At the r2SCAN+rVV10 level, SiH2(NEt2)2 adsorbed on bare MgO(100) (coverage 0.57 per nm², intact) shows a shortest bond from adsorbate N to surface Mg of 2.43 Å, a shortest bond from adsorbate H to surface Mg of 2.02 Å, a shortest bond from adsorbate Si to surface O of 1.73 Å, a largest change in Si-N bond length on adsorption of 0.096 Å, a largest change in Si-H bond length on adsorption of 0.070 Å and a largest change in C-N bond length on adsorption of 0.023 Å.